Computed values

Task: estimate the r²SCAN result for a (01-15)-oriented C2 Mo2 O2 W1 surface (R-3m).
Answer: work function 4.99 eV

Task: estimate the r²SCAN result for potassium hexafluorocuprate(III) (P21/c).
Answer: bulk modulus 43 GPa

Task: estimate the r²SCAN result for Ba3 Hf1 O5 (P4/mmm).
Answer: electronic permittivity by r2SCAN 4.01

Q: What does r²SCAN give for As1 Cu3 Mo1 Se3 (Pma2) (elements: metals) (remark: another defect is cheaper)?
A: The energy of the cheapest swap of two unlike atoms is 2.50 eV.

Q: What does r²SCAN give for a (311)-oriented Al1 Cu1 La1 Li1 surface (F-43m)?
A: The surface energy is 0.93 J/m².

Task: estimate the r²SCAN result for N7 Sc7 Ta2 (P4/nmm).
Answer: computed band gap 0.00 eV

Q: What does GGA-PBEsol give for Ag2 P1 Pt3 (P4332)?
A: The net magnetic moment is 0.00 μB per atom.

Task: estimate the G0W0 with spin-orbit coupling result for HgCd3Te4 (P-43m).
Answer: computed band gap 0.96 eV
Experiment gives Cd0.75Hg0.25Te (alloy, F-43m) an optical gap of 1.15 eV (film, electrodeposited as x = 0.72, annealed at 300 C with Hg loss, optical absorption).